DFT-r2SCAN run on TaNb2W3C5 in Cm finished: DOS within ~0.4 eV of EF = 0.370 states/eV per atom, enthalpy of mixing ΔH_mix from the Cm end members Nb3W3C5 and Ta3W3C5 = -3.499 meV per atom
DFT-PBE run on MgSnAs2 in R3m, neutral As-site vacancy (next to 3 Mg and 1 Sn), 28-atom simulation cell (remark: doubtful: the average over energy may be far from the value at the Fermi level itself, and can even change the other way) finished: DOS within ~0.4 eV of EF = 0.131 states/eV per atom
AM05 run on Si5C3Ge2 in Cm finished: DOS within ~0.4 eV of EF = 0.120 states/eV per atom
r²SCAN+rVV10 run on MnTe in P63/mmc, neutral Te vacancy, 32-atom cell (remark: not the ground state) finished: DOS within ~0.4 eV of EF = 0.473 states/eV per atom, spin polarization near the Fermi level = 3.11 %, cell spin magnetic moment = 68.81 Bohr magnetons, max. atomic spin moment ms = 4.142 Bohr magnetons
DFT-PBEsol run on RhNiAs in P4/nmm, neutral H in an interstitial position, 24-atom simulation cell finished: DOS within ~0.4 eV of EF = 0.265 states/eV per atom
LAK run on PdSe2 in Pa-3, Cl dopant on a Se site, 12.5% Cl doping finished: DOS within ~0.4 eV of EF = 0.486 states/eV per atom
DFT-PBEsol run on GeSi9C2 in Cm, Al substituting for Si (site 4 of 9), 1 in 18 (remark: doubtful: it relaxed to a cell whose proportions differ from the given one's by over 8%) finished: DOS within ~0.4 eV of EF = 0.171 states/eV per atom
DFT-PBEsol run on arsenopyrite-type CoSb2 finished: DOS within ~0.4 eV of EF = 0.275 states/eV per atom